First-principles data

GGA-PBEsol run on hexagonal scandium sulfide ScS (P63/mmc), (11-20) surface plane, d_slab = 5.4 Å finished: surface energy γ = 1.24 J/m²
HSE run on W2Al5 (P4/mbm), (100) surface, 18.2 Å film (remark: doubtful: it includes the strain energy of another functional's geometry) finished: surface energy γ = 2.26 J/m²
MACE-MPA-0 (machine-learned potential) run on tetragonal tantalum tungsten silicide Ta2WSi2 (P4/mbm), (100) surface plane, d_slab = 13.1 Å finished: surface energy γ = 2.61 J/m²
r²SCAN run on rhombohedral Sr2AsCl (R-3m), (10-10) surface plane, d_slab = 7.7 Å finished: surface energy γ = 0.79 J/m²
r²SCAN run on Mn2Ag2AlS6 (C2/m), (010) surface, 15.2 Å film (remark: doubtful: it includes the strain energy of another functional's geometry) finished: surface energy γ = 0.37 J/m²
HSE run on tetragonal BaIr2BAs (I4mm), (100) surface plane, d_slab = 7.9 Å (remark: doubtful: it includes the strain energy of another functional's geometry) finished: surface energy γ = 1.28 J/m²
optB86b-vdW run on tetragonal Sc-Ni-Ga compound Sc3Ni2Ga (P4/mmm), (101) surface plane, d_slab = 12.0 Å (remark: doubtful: it includes the strain energy of another functional's geometry) finished: surface energy γ = 1.86 J/m²
GGA-PBEsol run on Ca4AgCuN2 (Amm2), (010) surface, 3.5 Å film finished: surface energy γ = 0.89 J/m²